Task: estimate the r2SCAN+rVV10 result for Mn4CrS5 in I-4.
Answer: cell volume per atom 20.6 Å³/atom